DFT results

When Al1 In1 O3 [Cm, monoclinic] is calculated with DFT-PBEsol, the electron band mass is 0.26 m_e.